First-principles data

Task: estimate the r²SCAN+rVV10 result for a neutral missing Se atom (v_Se) in Ge₂Se₃ (P2₁/c) (Se-rich regime).
Answer: formation energy 1.26 eV

Task: estimate the r²SCAN result for a neutral missing Mo atom (v_Mo) in ScMoO₄ (Pbcn) (Mo-rich regime).
Answer: formation energy 3.72 eV

Task: estimate the r²SCAN+U result for a neutral missing O atom (v_O) in MgMnTi₂O₆ (R3) (O-rich regime).
Answer: formation energy 6.19 eV

Q: What does r²SCAN give for a neutral missing N atom (v_N) in HfTiInN (P-3m1) (N-rich regime)?
A: The formation energy is 4.49 eV.

Task: estimate the r²SCAN result for a neutral Fe vacancy in FePd3 (I4/mmm) (Fe-rich).
Answer: formation energy 1.92 eV

Task: estimate the HSE06 result for a neutral O vacancy in Ga4SnO8 (C2/m) (O-rich).
Answer: formation energy 4.28 eV

Q: What does r²SCAN give for a neutral missing Ca atom (v_Ca) in CaIrZn₃ (P4/nmm) (Ca-rich regime)?
A: The formation energy is 3.25 eV.

Q: What does r²SCAN+rVV10 give for a neutral Te vacancy in AgIn2AsTe2 (I-4m2) (Te-rich)?
A: The formation energy is 2.05 eV.

Q: What does r²SCAN+rVV10 give for a neutral missing Se atom (v_Se) in CaSnSe₂ (I4₁/amd) (Se-rich regime)?
A: The formation energy is 3.45 eV.

Task: estimate the HSE06 result for a neutral O vacancy in Ti2GeO6 (Ibam) (O-rich).
Answer: formation energy 4.00 eV

Q: What does r²SCAN give for a neutral missing Pt atom (v_Pt) in Ca₂Pt₃Si₅ (Ibam) (Pt-rich regime)?
A: The formation energy is 2.31 eV.

Q: What does r²SCAN give for a neutral missing Si atom (v_Si) in beta-distrontium silicate (Si-rich regime)?
A: The formation energy is 12.38 eV.

Q: What does r²SCAN give for a neutral missing Zr atom (v_Zr) in ZrAu₄ (Pnma) (Zr-rich regime)?
A: The formation energy is 3.06 eV.

Task: estimate the r²SCAN result for a neutral missing Se atom (v_Se) in K₄As₂Se₅ (P2₁/c) (Se-rich regime).
Answer: formation energy 0.93 eV

Task: estimate the r²SCAN result for a neutral missing O atom (v_O) in Sc₂IrO₆ (P321) (O-rich regime).
Answer: formation energy 3.08 eV

Task: estimate the r²SCAN result for a neutral missing Pt atom (v_Pt) in Li₄Pt₃Si (R32) (Pt-rich regime).
Answer: formation energy 2.17 eV

Task: estimate the HSE06 result for a neutral missing O atom (v_O) in SrGeTeO₆ (P312) (O-rich regime).
Answer: formation energy 2.94 eV

Q: What does r²SCAN give for a neutral missing Bi atom (v_Bi) in BaPdBi (P-6m2) (Bi-rich regime)?
A: The formation energy is 2.32 eV.

Task: estimate the r²SCAN+rVV10 result for a neutral Te vacancy in MgCd2Te3 (I-4m2) (Te-rich).
Answer: formation energy 2.86 eV

Task: estimate the r²SCAN result for a neutral missing W atom (v_W) in Al₂WO₆ (Pbcn) (W-rich regime).
Answer: formation energy 16.32 eV

Task: estimate the r²SCAN result for a neutral O vacancy in In3AlO6 (Ia-3) (O-rich).
Answer: formation energy 4.25 eV

Q: What does r²SCAN give for a neutral Th vacancy in Th3Pd2Ge4 (C2/m) (Th-rich)?
A: The formation energy is 3.87 eV.

Q: What does r²SCAN give for a neutral missing N atom (v_N) in Zr₃GeN (Cmcm) (N-rich regime)?
A: The formation energy is 4.48 eV.

Task: estimate the r²SCAN result for a neutral missing O atom (v_O) in Ni₃O₄ (Fd-3m) (O-rich regime).
Answer: formation energy 2.65 eV